Simulation summary

* InAlP2 (P-4m2) with Si on 12.5% of the Al sites (1.4×10²¹ cm⁻³), ordered alloy, periodic array of neutral dopants, at the undoped r2SCAN lattice, no spin-orbit coupling: HSE06 on r²SCAN geometries (remark: this method missed its lab check) calculated change in the band gap on doping (between the host-like band edges) -0.064 eV
* ordered Ga0.25Al0.75P (space group P-43m), substitutional Ta on the Ga site, chemically ordered alloy: G0W0 from r²SCAN + r²SCAN relaxation energies (remark: spin-orbit coupling matters here, and is left out; less sure for a partly filled d or f shell; not converged with the cell's size; not checked against measurements) transition level above valence band (+2/+1) 0.86 eV
* reaction Co(iPr-amd)2* → Co(CH3CH(CH3)NC(CH2)NCH(CH3)CH3)(iPr-amd)* + H* on Si-terminated CoSi2(111) precovered with 2.0 N(CH3)2 per nm², 1.49 nm² cell, iPr-amd: N,N'-diisopropylacetamidinate: RPBE//rev-vdW-DF2 (remark: may be bound too weakly, as this method favours another spin; the reactant is unbound in this method, so this means little) activation barrier from the adsorbed reactant 2.18 eV
* amorphous indium gallium zinc oxide with an atomic ratio of In:Ga:Zn = 3:2:1, Zn atom (bonded to 4 O at 1.89 to 2.05 Å), quenched, defect-free, sample ID 8: LAK on r²SCAN geometries (remark: such values missed their lab check; a learned potential made the glass) quadrupole coupling C_Q of ⁶⁷Zn -23.4 MHz
* wurtzite GaN (space group P63mc), Be on Ga's site next to Si on Ga's site, charge 0, Cs symmetry, local vibrational mode: the 9th highest of 9, shared by the defect's Si and Be, in a phonon gap: r²SCAN (remark: its lab check passed, but had no case like this) isotope shift of the harmonic wavenumber (³⁰Si in place of ²⁸Si at the defect's Si) -3.3 cm-1, isotope shift of the harmonic wavenumber (¹⁵N in place of ¹⁴N at an N 1.76 Å from the defect's Si) -1.2 cm-1
* clean GaAs(001)-c(4×4)α, reaction PH2C(CH3)3(g) → PHC(CH3)3* + H* (dissociative adsorption; PHC(CH3)3 goes to the Ga atom and H to the As atom) at the two atoms of one dimer (bare Ga and bare As), the dimer is the middle one of its block, 1.28 nm² cell: r²SCAN+rVV10 (remark: this method missed its lab check on barriers) activation barrier (from the adsorbed state) 1.52 eV, transition-state energy (relative to the separated reactants) 0.16 eV, reverse barrier 0.85 eV
* a-InZnO (In:Zn = 2:1), In atom (bonded to 5 O; to 6 O without the defect; 2.86 Å from the defect) at interstitial H (charge +1; as a hydroxyl; nearest metals Zn at 2.4 Å, In at 2.8 Å, In at 2.8 Å, In at 2.9 Å and In at 3.2 Å): r²SCAN (remark: not checked against measurements; a learned potential made the glass; without the cell's charged background, about 0.2 eV higher per unit of positive charge; with the core hole its sign may differ) initial-state In 1s binding-energy shift (relative to its element's mean in the defect-free film) 0.64 eV, initial-state In 1s binding-energy shift (relative to the same atom without the defect) 0.19 eV
* ferroelectric lithium metatantalate (space group R3c), substitutional Gd on the Ta site, at the chemical-potential limit giving the lowest formation energy, Δμ(Gd) = -8.28 eV, Δμ(Ta) = -8.51 eV (elemental references): r²SCAN with HSE06 band edges + a polaron self-interaction correction (remark: the guest's 4f shell is frozen; not checked against measurements) formation energy with Fermi level at valence band top (charge -1) 5.95 eV
* lone scandium atom on a free-standing one-layer 1T-ZrS2 membrane with two S vacancies, one in each face and as near each other as possible: HSE06+rVV10 on r²SCAN+rVV10 geometries (remark: the same calculation in r2SCAN+rVV10 missed its lab check; includes a lasting relaxation of the sheet; the empty opening is metastable; a lower state that displaces an atom of the sheet isn't counted) binding energy (at its deepest site, against the free atom, positive if bound) 4.44 eV, energy relative to an adatom on the pristine sheet (at its deepest site) -0.10 eV
* magnesium monoxide, substitutional Sb on the Mg site, defect charge -1, carrier-phonon scattering not included: PBEsol (partly with r²SCAN force constants) + T-matrix and Boltzmann transport (remark: the same calculation in r2SCAN missed its lab check on dopants that give free carriers; the defect's scattering is probably a little low; may not be converged in the phonon mesh) lattice thermal conductivity at 300 K (1e17 defects/cm³) 53.9 W/(m K), lattice thermal conductivity at 300 K (1e18 defects/cm³) 52.2 W/(m K), lattice thermal conductivity at 300 K (1e19 defects/cm³) 45.0 W/(m K), lattice thermal conductivity at 300 K (1e20 defects/cm³) 24.3 W/(m K), lattice thermal conductivity at 300 K (1e21 defects/cm³) 6.28 W/(m K)
* HCOOH* dissociating to CHOH* + O* on Ir(111) at 2.5 Me-amd/nm², 1.61 nm² cell, Me-amd: N,N'-dimethylacetamidinate: harmonic transition-state theory on rev-vdW-DF2 (remark: this method missed its lab check on clean surfaces' barriers) log10 of the forward rate constant in s⁻¹ (200 °C) 0.6, log10 of the forward rate constant in s⁻¹ (300 °C) 2.4, log10 of the forward rate constant in s⁻¹ (400 °C) 3.6, log10 of the backward rate constant in s⁻¹ (300 °C, per site at unit coverages) 7.7
* isolated Pd adatom on single-layer MoSe2: r²SCAN+rVV10 (remark: this method missed its lab check on barriers) hopping diffusion barrier in the easiest direction 0.423 eV
* amorphous In-Ga oxide (In:Ga = 1:2), O atom (of those within 4 Å) whose 1s level changes most at an O vacancy (charge +2): LAK with a full core hole on r²SCAN geometries (remark: such values missed their lab check; a learned potential made the glass; some sites include a lasting rearrangement of the glass) shift of the onset of the O K-edge absorption (relative to the same atom without the defect, highest of 37 sites) 0.81 eV, scatter (1σ) of the shift of the onset of the O K-edge absorption (over 37 sites) 0.57 eV, shift of the onset of the O K-edge absorption (relative to the same atom without the defect, mean over the 8 sites where it's bonded to 3 Ga) 0.20 eV, shift of the onset of the O K-edge absorption (relative to the same atom without the defect, mean over the 5 sites where it's bonded to 2 In and 1 Ga) -0.60 eV, shift of the onset of the O K-edge absorption (relative to the same atom without the defect, mean over the 6 sites where it's bonded to 2 In and 2 Ga) 0.24 eV, shift of the onset of the O K-edge absorption (relative to the same atom without the defect, mean over the 16 sites where it's bonded to 1 In and 2 Ga) -0.05 eV
* α-quartz silicon(IV) oxide (space group P3221), substitutional Ga on the Si site next to substitutional Ga on the Si site, lowest-energy configuration for each charge state: DD-r²SCAN (remark: not checked against measurements) transition level above valence band (0/-1) 2.63 eV, pressure coefficient of the transition level's height above the valence band (0/-1) -20 meV/GPa, pressure coefficient of the transition level's depth below the conduction band (0/-1) 149 meV/GPa
* 3C-carborundum, substitutional Al on the Si site, net magnetization 1 μB (q = 0), 0 μB (q = -1): HISS (remark: from an extrapolated curve; such values missed their lab check) relaxation energy (charge 0, from the geometry of charge -1) 0.41 eV, Huang Rhys factor (charge 0, from the geometry of charge -1) 6.5
* polar Pca2₁ phase of ZrO2 with 6.25 cat.% Lu and compensating vacancies on 1.56% of O sites, (001) film, equibiaxial strain 0%, one SQS realization (Zr30Lu2O63), lowest unconstrained path found for polarization switching in 32 f.u.: LDA (remark: not checked against measurements) switching barrier 24.3 meV per formula unit